Formula  System  Method  Remark  Binding energy (positive if bound) relative to 2 separate atoms of interstitial H 5.4 Å into the amorphous Al2O3 (Fermi level at the VBM of orthorhombic Hf0.5Zr0.5O2) [eV]
V_O carrying 2 extra H atoms near the amorphous Al$_{2}$O$_{3}$/orthorhombic Hf$_{0.5}$Zr$_{0.5}$O$_{2}$(100) interface  0.7 Å into the amorphous Al2O3 from interface 1  r2SCAN  one site in one model; a lower structure may be missing; the passivant doesn't stay bonded at the defect; not checked against measurements  -1.22